Computed values

formula & space group & system & functional & remark & log₁₀ solubility of B (B/host atomic ratio) at 800 °C \\
\hline
trigonal Ni2Al3 & P-3m1, trigonal & B interstitial, B kicks out one Ni and occupies its site, B2H6 and H2 partial pressures of 1 bar each, neglecting compound formation & r²SCAN+rVV10 on rescaled r²SCAN geometries & not checked against measurements; the lowest interstitial has a host atom off its site, which may take a high barrier to reach; in the undisturbed crystal it would dissolve less, bind to vacancies more strongly and perhaps move faster; beyond the dilute limit, so only a formal value & -0.5 \\
hexagonal Hf & P6_3/mmc, hexagonal & B bound to a monovacancy, vacancies in thermal equilibrium, B2H6 and H2 partial pressures of 1 bar each, neglecting compound formation & RPBE on rescaled r²SCAN geometries & not checked against measurements; a site further from the vacancy may bind it more; beyond the dilute limit, so only a formal value & -1.8 \\